First-principles data

crystal; method; remark; activation barrier from reactants adsorbed at infinite separation [eV]
the reaction cyclo[CCHCH(O)CHCHCH]* + O* → cyclo[CCCH(O)CHCHCH]* + OH* on Mo(321); RPBE//rev-vdW-DF2; -; 1.21
the reaction IrF6* + B* → IrF5* + BF* on Ir(211); rev-vdW-DF2; this method missed its lab check; 0.85